Computed values

Within PBEsol on r²SCAN+rVV10 geometries, a perovskite SrTiO3/BaZrO3 (110) superlattice (1 and 1 cation planes in turn, stress-free, space group Fmm2, pseudocubic axes a ≤ b) (remark: not checked against measurements) is found to have a mean Born effective charge of Zr along a of 6.49 e, a mean Born effective charge of Zr along b of 6.49 e, a mean Born effective charge of Zr along c of 5.96 e, a mean Born effective charge of Ti along a of 6.21 e, a mean Born effective charge of Ti along b of 6.21 e and a mean Born effective charge of Ti along c of 4.92 e.
Within PBEsol on r²SCAN+rVV10 geometries, perovskite SrZrO3 with 6 Ba for Sr in 8 formula units (one quasi-random cell, stress-free, space group P21/m, pseudocubic axes a ≤ b ≤ c) (remark: not checked against measurements; its symmetry isn't settled) is found to have a mean Born effective charge of Zr along a of 6.05 e, a mean Born effective charge of Zr along b of 6.06 e, a mean Born effective charge of Zr along c of 6.09 e, a mean Born effective charge of O along a of -2.90 e, a mean Born effective charge of O along b of -2.90 e and a mean Born effective charge of O along c of -2.95 e.
perovskite SrTiO3 with 4 Zr for Ti in 8 formula units (one quasi-random cell, stress-free, space group Cc, pseudocubic axes a ≤ b ≤ c) was studied in PBEsol on r²SCAN+rVV10 geometries (remark: not checked against measurements), where its mean Born effective charge of Zr along a equals 6.25 e, its mean Born effective charge of Zr along b equals 6.21 e, its mean Born effective charge of Zr along c equals 6.21 e, its mean Born effective charge of O along a equals -2.92 e, its mean Born effective charge of O along b equals -2.90 e and its mean Born effective charge of O along c equals -2.90 e.